| crystal | space group | case | method | D(E) averaged from about 0.4 eV below to about 0.4 eV above EF [states/eV per atom] |
|---|---|---|---|---|
| Si₄TaTi | Amm2 | neutral Si monovacancy (site 4 of 4), 30-atom cell | DFT (PBEsol) | 0.307 |
| BiGaInSb | R3m | neutral Sb monovacancy, 28-atom cell | DFT (PBEsol) | 0.314 |